Simulation summary

At the harmonic transition-state theory on r²SCAN+rVV10//rev-vdW-DF2 level, the reaction Rh(cod)(Cp)* → Rh(Cp)* + cod* on Rh(111) (cod: 1,5-cyclooctadiene) (remark: the same calculation in rev-vdW-DF2 missed its lab check on barriers; DFT didn't follow the whole path; the slab's lower magnetic state isn't used) shows a log10 k_fwd (s⁻¹) at 200 °C of -4.1, a log10 k_fwd (s⁻¹) at 300 °C of -1.0, a log10 k_fwd (s⁻¹) at 400 °C of 1.2, a log10 of the reverse rate coefficient in s⁻¹ per surface site at 300 °C, for unit coverages of the reacting species of -14.3 and a log10 of the reaction probability per incident gas molecule at 300 °C of -2.0.
According to B2GP-PLYP-D3(BJ)//ωB97X-D3(BJ), the gas-phase dissociative ionization e⁻ + InCl2(NiPr2) → InCl2⁺ + NiPr2 + 2 e⁻ (remark: not checked against measurements) has a 0 K thermochemical threshold energy of 10.64 eV.
According to PBEsol on rescaled r²SCAN geometries, a free-standing 1.72 nm thick (100) film of tantalum arsenide TaAs [I41md] (number of atomic layers: 10, T: 300 K, transport axis: [010]) (remark: not checked against measurements) has a width-normalised Sharvin conductance G_Sh/W of 3.04 G₀/nm, a ballistic electrical conductance divided by cross-section area of 0.137 ×10¹⁵ S/m², a ratio of ballistic conductance per cross-sectional area to that of the bulk of 3.39 and an electrical conductivity normalized to the bulk value for the same constant relaxation time of 1.72.
According to HSE06, near-interface H interstitial in the m-HfO2(001)/a-SiO2 stack (0.9 Å from interface 1 in a-SiO2, bonded to 1 O for q = +1 and to 1 Si for q = -1) (remark: one site in one model) has a net magnetic moment (spin only) in charge state -1 of 0.00 μ_B, a length of the shortest bond formed by the H atom, with Si, charge state -1 of 1.44 Å and an IAO partial charge on H (charge state -1) of -0.18 e.